With HSE, we obtain for a nitrogen–aluminum divacancy in wurtzite AlN (charge -1, spin 1/2, about Cs symmetry, nucleus: Al with 4 N at 1.88 to 1.90 Å, 3.02 Å from the atom with the most spin, mean of 2 alike) (remark: the isotropic part lacks core polarization) an aluminum-27 A-tensor principal value closest to zero of 5.45 MHz, an intermediate-magnitude principal value of the ²⁷Al hyperfine tensor of 5.55 MHz and a largest-magnitude principal component of A(²⁷Al) of 6.90 MHz.
With HSE, we obtain for substitutional Cr on the Al site in alpha-Al2O3 (space group R-3c, rhombohedral) (charge 0, spin 3/2, about C3 symmetry, nucleus: Al with 6 O at 1.85 to 1.98 Å, 3.53 Å from the atom with the most spin, mean of 3 alike) (remark: the isotropic part lacks core polarization) an aluminum-27 A-tensor principal value closest to zero of 1.65 MHz, an intermediate-magnitude principal value of the ²⁷Al hyperfine tensor of 1.69 MHz and a largest-magnitude principal component of A(²⁷Al) of 3.43 MHz.